DFT (PBEsol) gives neutral interstitial aluminum (Al_{i}) in Ga5AlSb6 (Pm, monoclinic) (24 atoms per supercell, pure elements as reference) (remark: doubtful) a formation energy E_f of 1.38 eV.